Compound	Symmetry	Case	measured	Functional	Remark	Result
NaHS	I4/m	-	-	evGW0@r2SCAN	-	theoretical direct band gap 5.375 eV
In3Al2P2As3	R3m	-	-	HSE06 hybrid DFT	-	average volume per atom 25.1 Å³/atom
SrZr2Pt2	I4/mmm	-	-	PET-OMat-S (machine-learned potential)	-	Voigt–Reuss–Hill shear modulus 35.73 GPa; Young's modulus (Voigt–Reuss–Hill average) 94.90 GPa; elastic stiffness constant C11 148.9 GPa; elastic stiffness constant C12 70.87 GPa; elastic stiffness constant C13 68.77 GPa; elastic stiffness constant C33 119.3 GPa
TaMnPt2	Fmmm	-	-	r2SCAN meta-GGA	-	theoretical bandgap energy 0.00 eV
Zn2SeTe	Pmmn	-	ZnSe0.5Te0.5 (alloy, F-43m): band gap 2.3 eV	r2SCAN meta-GGA	-	theoretical bandgap energy 0.00 eV
HfTiMoPt	I4/mmm	-	-	r2SCAN meta-GGA	-	formation energy per atom -0.64 eV per atom
MnGaP2O8	C2	on the lattice of AlGaP2O8	-	r2SCAN meta-GGA	-	total magnetic moment per atom 0.33 μ_B/atom
CaHgCl2	R-3m	-	-	DFT (PBEsol)	without LO-TO splitting	highest Γ-point phonon frequency 268 cm⁻¹
MgHfF6	C2/m	-	-	r2SCAN meta-GGA	doubtful: the cell's symmetry or starting geometry may have kept it from a lower structure	ρ 4.189 g/cm³; length of lattice vector a 9.734 Å; b-axis length 5.623 Å; c-axis length 5.620 Å
Al2Se3	Cc	+1% biaxial strain in the (001) plane	unstrained Al2Se3 (α, monoclinic, Cc): band gap 3.1 eV	HLE16	-	theoretical bandgap energy 2.40 eV
TaTiV2N4	Pmm2	-	-	HSE06 hybrid DFT	-	formation energy per atom -1.31 eV per atom
V3C	Cmcm	-	-	r2SCAN+D3(BJ)-ATM	-	average volume per atom 10.6 Å³/atom